Simulation summary

TiCoIr [No. 74]
functional: DFT-PBEsol
remark: doubtful: the cell and its end members may not have kept one structure
ΔE_mix vs. Fd-3m TiCo2 and Fd-3m TiIr2: -89.97 meV atom⁻¹